DFT results

ωB97X-D3(BJ) gives the protolytic elimination of HCl from Nb(CH<sub>3</sub>O)<sub>2</sub>Cl<sub>3</sub> + CH<sub>3</sub>OH to form Nb(CH<sub>3</sub>O)<sub>3</sub>Cl<sub>2</sub> in the gas phase an interatomic distance R(Nb-O) of the newly created bond in the first product of 1.85 angstrom, a Mayer bond order (MBO) of the newly formed Nb–O bond in the first product of 1.05, a Hirshfeld atomic charge of niobium in product 1 of 0.89 e, a d(H–Cl) of the new bond in the second product of 1.28 angstrom and a Mayer bond order between the newly bonded H and Cl atoms in the second product of 0.99.